Calculated properties

| formula | system | method | force pulling the AlF2 back (at 94.11 fs) [eV/Å] |
|---|---|---|---|
| fluorinated α-Al2O3(0001), with 15.3 bridging F per nm², then modified (O replaced by 2 F: 1.5 per nm²) | recoil ejection of AlF2 from the surface, 11.42 eV of recoil energy imparted along the outward normal to the entire AlF2 moiety, attached via 3 Al–F bonds with its Al lying 1.10 Å beneath the topmost atom, 1.37 nm² simulation cell, 0 K, single run | r²SCAN molecular dynamics | 0.53 |